First-principles data

Within rev-vdW-DF2, CHCHCCHCHCHCCH(ads) → CHCCHCHCHCCH(ads) + CH(ads) on Rh(100) is found to have a TS bond distance of the cleaving C–C bond of 1.66 Å, an abs(ν<sub>imag</sub>) at the TS, rigid slab of 352 cm-1, a net QTAIM charge on the adsorbate in the transition state of -0.97 e and a zero-point vibrational energy correction to the forward reaction barrier of -0.11 eV.
the reaction CH2C* → CH2* + C* on Al/Cu-terminated η2-CuAl(001) (axes b < c < a) was studied in rev-vdW-DF2, where its TS bond distance of the cleaving C–C bond equals 2.24 Å, its abs(ν<sub>imag</sub>) at the TS, rigid slab equals 422 cm-1, its net QTAIM charge on the adsorbate in the transition state equals -2.75 e and its zero-point vibrational energy correction to the forward reaction barrier equals -0.10 eV.